First-principles data

* m-zirconium dioxide, nitrogen interstitial (N_i), charge -2, spin 1/2, about C1 symmetry, nucleus: Zr with 7 O at 2.10 to 2.44 Å and 1 N at 2.17 Å, 2.17 Å from the atom with the most spin: PBEsol on HSE06 geometries (remark: this charge is never the stable one; the isotropic part is numerically unsure by about 3 MHz; the isotropic part lacks core polarization) isotropic component of the ⁹¹Zr hyperfine tensor 5.34 MHz